Simulation summary

crystal & symmetry & theory & result \\
\hline
monoclinic Ba$_2$GaTe$_4$ & P2$_1$/m, no. 11 & r2SCAN & mean distance from Ga to its 4 nearest neighbours 2.632 Å \\
rhombohedral Ga$_4$AlN$_5$ & R3m, no. 160 & PBEsol & volume 11 Å³/atom \\